{"formula": "KPbIrH6", "sg": "F-43m", "xc": "LDA", "electron effective mass [electron masses]": 0.49}
{"formula": "Ga5NP4", "sg": "Imm2", "xc": "r2SCAN", "electron effective mass [electron masses]": 0.13}
{"formula": "Mg2ZrTiO6", "sg": "C2/m", "xc": "PBEsol", "remark": "doubtful", "electron effective mass [electron masses]": 0.91}
{"formula": "Mg2Zn4Se5Te", "sg": "P3", "xc": "HSE06", "electron effective mass [electron masses]": 0.15}
{"formula": "K2ZnSiTe4", "sg": "I-42m", "xc": "N12", "electron effective mass [electron masses]": 0.37}
{"formula": "PbMgSeTe", "sg": "R3m", "xc": "r2SCAN", "remark": "doubtful", "electron effective mass [electron masses]": 0.24}
{"formula": "Ag2LiInBr2Cl4", "sg": "P1", "xc": "r2SCAN+D4", "electron effective mass [electron masses]": 0.44}
{"formula": "BaGaNbO5", "sg": "C2/c", "xc": "r2SCAN+D3(BJ)", "electron effective mass [electron masses]": 1.04}
{"formula": "PbBe7S5Se3", "sg": "P3m1", "xc": "HSE06", "remark": "doubtful: the gap is so narrow that the bands may be inverted", "electron effective mass [electron masses]": 1.00}
{"formula": "Sr2AlGa3S4Se4", "sg": "Pm", "xc": "PBEsol+D3(BJ)", "electron effective mass [electron masses]": 0.49}
{"formula": "LaBiFeAlO6", "sg": "R3", "xc": "HSE06", "remark": "not the ground state", "electron effective mass [electron masses]": 0.86}
{"formula": "MgPb2S3", "sg": "Immm", "xc": "r2SCAN", "electron effective mass [electron masses]": 0.27}
{"formula": "CdSn2O5", "sg": "Cmcm", "xc": "r2SCAN", "electron effective mass [electron masses]": 0.22}
{"formula": "BeMg3Te3S", "sg": "Cm", "xc": "r2SCAN", "electron effective mass [electron masses]": 0.43}
{"formula": "Gd3CuO6", "sg": "P-1", "xc": "PBEsol", "electron effective mass [electron masses]": 2.46}
{"formula": "LiTiPdIn", "sg": "F-43m", "xc": "HSE06", "electron effective mass [electron masses]": 1.21}
{"formula": "Ca2CuO2Cl", "sg": "R-3m", "xc": "MGGAC", "electron effective mass [electron masses]": 1.11}
{"formula": "Ca2MgTe3", "sg": "Cmcm", "xc": "r2SCAN", "remark": "doubtful", "electron effective mass [electron masses]": 0.71}
{"formula": "InGa2AlSbP3", "sg": "Pm", "xc": "PBEsol", "electron effective mass [electron masses]": 0.12}
{"formula": "RbAgS", "sg": "P-6m2", "xc": "MS2", "electron effective mass [electron masses]": 0.12}
{"formula": "AuGaS2", "sg": "I-42d", "xc": "r2SCAN", "electron effective mass [electron masses]": 0.08}
{"formula": "Zn5S2Se2Te", "sg": "R3m", "xc": "LDA", "remark": "doubtful: the gap is so narrow that the bands may be inverted", "electron effective mass [electron masses]": 0.10}
{"formula": "RbRhTe2", "sg": "P-3m1", "xc": "PBEsol", "electron effective mass [electron masses]": 0.25}
{"formula": "LiTl2GaF6", "sg": "P-3m1", "xc": "r2SCAN", "electron effective mass [electron masses]": 0.56}